DFT results

According to RPBE, a single Mo adatom at an Cu-substituted close-packed step of Mo(110), with every second edge atom replaced by Cu (remark: the same calculation in r2SCAN+rVV10 missed its lab check on barriers; the adatom is metastable, as it's lower once it enters or rearranges the surface; the added element's arrangement is assumed) has a barrier for descending the step by exchange, from its upper edge of 0.453 eV and a Ehrlich-Schwoebel barrier by exchange (descent saddle less terrace saddle) of 0.340 eV.